compound & system & theory & remark & result \\
\hline
an interstitial O2 molecule in amorphous InGaZnO4 of low density (4.75 g/cm³) & at a site beside a void where it rests at charge 0 as a triplet O2 molecule, with O bonded to no metal, and O bonded to no metal, Fermi level at the conduction band minimum, against O2 gas & DFT-HSE06 & a learned potential made the glass; not checked against measurements, and a related check on crystals missed; without dispersion; one site in one model; includes a lasting rearrangement of the glass & ΔEf (charge -2) -0.40 eV \\
CHCHCHCC on the (111) surface of molybdenum & - & r2SCAN+rVV10//rev-vdW-DF2 & the same calculation in rev-vdW-DF2 missed its lab check & energy of formation from CH4(g) and H2(g) 4.22 eV \\
SiCl2N(CH3)2 adsorbate on the Co/Si-terminated CoSi(100) facet & - & RPBE//rev-vdW-DF2 & the same calculation in rev-vdW-DF2 missed its lab check & ΔEf (references: CH4(g), NH3(g), SiH4(g), HCl(g), H2(g)) -0.14 eV \\
substitutional Cl on the O site in amorphous In-Zn-O (In:Zn = 2:1) & at an O site originally bonded to In at 2.11 Å, In at 2.14 Å, In at 2.16 Å, Zn at 2.39 Å, Fermi level at the conduction band minimum, against ½Cl2 and ½O2 & DFT-r2SCAN & a learned potential made the glass; not checked against measurements; one site in one model; in a larger cell the conduction band may take its electrons; includes a lasting rearrangement of the glass & ΔEf (charge -1) 2.61 eV \\
Ru(tmm)(CO) adsorbed on Ru(10-11) & tmm: trimethylenemethane & rev-vdW-DF2 & this method missed its lab check & E_f (vs. Ru(s), CH4(g), H2O(g), H2(g)) 3.60 eV \\
interstitial O in amorphous In-Ga-Zn oxide (In:Ga:Zn = 3:1:2) & mean over sites, Fermi level at the conduction band minimum, against ½O2 & HSE06 (relaxed in HSE06) & a learned potential made the glass; not checked against measurements, and a related check on crystals missed & ΔEf (charge 0) 0.91 eV; ΔEf (charge -1) 0.61 eV; ΔEf (charge -2) -0.58 eV \\
F on O's site in amorphous In-Ga oxide (In:Ga = 1:1) & at an O site originally bonded to Ga at 2.02 Å, In at 2.09 Å, In at 2.17 Å, In at 2.33 Å, Fermi level at the conduction band minimum, against ½F2 and ½O2 & HSE06 (relaxed in HSE06) & a learned potential made the glass; not checked against measurements; one site in one model; the ion has left its site, so it's more like an interstitial near a neutral vacancy & ΔEf (charge -1) -0.01 eV \\
interstitial F in non-crystalline Ga2O3 & at a site where it rests at charge -1 as a fluoride ion, with F bonded to Ga at 1.92 Å, Ga at 2.12 Å, Fermi level at the conduction band minimum, against ½F2 & HSE06 (relaxed in HSE06) & a learned potential made the glass; not checked against measurements; one site in one model & ΔEf (charge -1) -3.73 eV \\
Ti(NH)Br4 adsorbate on the N/Ti-terminated TiN(100) facet & - & r2SCAN+rVV10//rev-vdW-DF2 & the same calculation in rev-vdW-DF2 missed its lab check & E_f (vs. Ti(s), HBr(g), NH3(g), H2(g)) -9.34 eV \\
interstitial Cl in amorphous In-Ga-Zn oxide (In:Ga:Zn = 2:1:1) & at a site where it rests at charge -1 as a chloride ion, with Cl bonded to In at 2.58 Å, In at 2.65 Å, Fermi level at the conduction band minimum, against ½Cl2 & DD-PBE0 & a learned potential made the glass; not checked against measurements; one site in one model & ΔEf (charge -1) -2.00 eV \\
substitutional N on the O site in amorphous Ga-Zn-O (Ga:Zn = 1:2) & at an O site originally bonded to Ga at 1.85 Å, Zn at 1.97 Å, Zn at 2.02 Å, Zn at 2.12 Å, Fermi level at the conduction band minimum, against ½N2 and ½O2 & DFT-r2SCAN & a learned potential made the glass; not checked against measurements, and a related check on crystals missed; one site in one model & ΔEf (charge +1) 6.01 eV; ΔEf (charge -1) 4.21 eV \\
an O vacancy in amorphous In2O3 & mean over sites, Fermi level at the conduction band minimum, against ½O2 & DD-PBE0 & a learned potential made the glass; not checked against measurements; some of its traps are shallow in r2SCAN, and may ionise in a larger cell & ΔEf (charge 0) 3.24 eV \\